Crystal & Space group & System & Method & Remark & Result \\
\hline
La₂NiPd₃As₄ & C222, no. 21 & - & MS-PBEl & - & N(E) within ~0.4 eV of EF 0.394 states/eV per atom \\
In4Sb3Se & I-42m & - & DFT-r2SCAN & - & N(E) within ~0.4 eV of EF 0.288 states/eV per atom \\
Al₆N₂P₂SbAs & P1, no. 1 & - & r²SCAN+SOC & - & N(E) within ~0.4 eV of EF 0.048 states/eV per atom \\
Ti₂Nb₄NiRu₅ & I4/mmm, no. 139 & - & BEEF-vdW & - & N(E) within ~0.4 eV of EF 0.886 states/eV per atom \\
LaScN₂ & Cmmm, no. 65 & lattice fixed to that of YScN₂ & MS0 & - & N(E) within ~0.4 eV of EF 0.125 states/eV per atom \\
NbTe2 & P63/mmc & - & SCAN+rVV10 & - & N(E) within ~0.4 eV of EF 0.628 states/eV per atom \\
Rh4IrPtCu6 & Cm & - & optB88-vdW & - & N(E) within ~0.4 eV of EF 1.105 states/eV per atom \\
MgMn2O3 & Immm & - & vdW-DF-cx & not the ground state & N(E) within ~0.4 eV of EF 0.277 states/eV per atom; degree of spin polarisation around EF 23.20 %; highest spin magnetic moment among all atomic sites 4.348 μB \\
NiPt₅Cu₄Ga₂ & C2/m, no. 12 & at 12 GPa & DFT (LDA) & - & N(E) within ~0.4 eV of EF 0.418 states/eV per atom \\
Sn₃Ge₂CPb₂ & R3m, no. 160 & - & SCAN+rVV10 & - & N(E) within ~0.4 eV of EF 0.240 states/eV per atom \\
Sr2SnGe2 & P2/m & - & vdW-DF3-opt2 & - & N(E) within ~0.4 eV of EF 0.393 states/eV per atom \\
Ta₂HfSnSe₈ & C2/m, no. 12 & - & DFT-r2SCAN & - & N(E) within ~0.4 eV of EF 0.315 states/eV per atom \\
ScV3O4Cl4 & Fmm2 & - & DFT (LDA) & - & N(E) within ~0.4 eV of EF 0.622 states/eV per atom; degree of spin polarisation around EF 99.98 %; highest spin magnetic moment among all atomic sites 2.117 μB \\
Ti₃SiN₂ & P6₃/mmc, no. 194 & lattice fixed to that of Ti₃GeN₂ & MS-PBEl & - & N(E) within ~0.4 eV of EF 0.399 states/eV per atom \\
ZrV₃Ru₄ & Im3̄m, no. 229 & - & DFT-PBEsol & - & N(E) within ~0.4 eV of EF 1.403 states/eV per atom; degree of spin polarisation around EF 23.42 %; Voigt–Reuss–Hill shear modulus 87.65 GPa; E_VRH 234.3 GPa; highest zone-center phonon frequency of the computed cell 288.1 cm-1; highest spin magnetic moment among all atomic sites 0.495 μB \\
Zr5TiN6 & P-3m1 & - & DFT-HSE06 & - & N(E) within ~0.4 eV of EF 0.300 states/eV per atom \\